First-principles data

Calculations on an H atom (neighbours Zn at 1.63 Å (which has 3 O), Zn at 1.74 Å (3 O); nearest O at 2.55 and 2.71 Å) at an O vacancy holding one H (charge -1; as H on metal; the missing O was bonded to 1 Ga and 3 Zn; nearest metals Zn at 1.7 Å, Zn at 1.9 Å, Ga at 2.2 Å, Zn at 2.6 Å and Ga at 3.2 Å) in amorphous Ga-Zn mixed oxide with a molar Ga-to-Zn ratio of 1:1 with r²SCAN (remark: such values missed their lab check, which had only other elements; a learned potential made the glass; metals trap two of the electrons) yield a ²H quadrupole coupling constant C_Q of 0.075 MHz and a η$_Q$ of 0.16. Calculations on solute Fe atoms in cubic Ru1 Ti1 [Pm$\bar{3}$m] (Δμ$_i$ ≤ 0 and vacancy E$_f$ ≥ 0 as the only bounds on the rich limits, no limits from other compounds) with optB86b-vdW on r²SCAN geometries (remark: the same calculation in r2SCAN missed its lab check; this route is in doubt) yield an activation energy for Ru-vacancy-mediated diffusion at equilibrium under Ru-rich conditions, referenced to the most stable site of 7.07 eV, an activation energy for Ti-vacancy-mediated diffusion at equilibrium under Ru-rich conditions, referenced to the most stable site of 4.67 eV, an activation energy for Ru-vacancy-mediated diffusion at equilibrium under Ti-rich conditions, referenced to the most stable site of 5.16 eV and an activation energy for Ti-vacancy-mediated diffusion at equilibrium under Ti-rich conditions, referenced to the most stable site of 8.87 eV.